Simulation summary

Calculations on the point defect Co_i in ferroelectric strontium bismuth tantalate with r2SCAN yield a distance between Co and its nearest neighbor O in the +5 charge state of 1.74 Å, a distance between Co and its nearest neighbor O in the +4 charge state of 1.82 Å, a distance between Co and its nearest neighbor O in the +3 charge state of 1.80 Å, a distance between Co and its nearest neighbor O in the +1 charge state of 1.90 Å and a distance between Co and its nearest neighbor O in the -1 charge state of 1.94 Å. Calculations on Co on Hf's site in HfO2 [Pca21] with HSE06 yield a distance between Co and its nearest neighbor O in the +2 charge state of 1.82 Å, a displacement of Co from the lattice site in charge state +2 of 0.34 Å, a distance between Co and its nearest neighbor O in the -1 charge state of 1.83 Å, a displacement of Co from the lattice site in charge state -1 of 0.26 Å, a distance between Co and its nearest neighbor O in the -2 charge state of 2.06 Å and a displacement of Co from the lattice site in charge state -2 of 0.13 Å. With DD-RSH-CAM, we obtain for the point defect Co_Y in rhombohedral yttrium oxyfluoride a distance between Co and its nearest neighbor O in the -2 charge state of 1.96 Å, a displacement of Co from the lattice site in charge state -2 of 0.94 Å, a distance between Co and its nearest neighbor O in the -4 charge state of 2.12 Å and a displacement of Co from the lattice site in charge state -4 of 1.31 Å. Calculations on the point defect Co_Nb in B-niobium(V) oxide with r2SCAN yield a distance between Co and its nearest neighbor O in the +6 charge state of 1.64 Å, a displacement of Co from the lattice site in charge state +6 of 1.56 Å, a distance between Co and its nearest neighbor O in the +1 charge state of 1.67 Å, a displacement of Co from the lattice site in charge state +1 of 0.26 Å, a distance between Co and its nearest neighbor O in the -3 charge state of 1.95 Å and a displacement of Co from the lattice site in charge state -3 of 0.16 Å.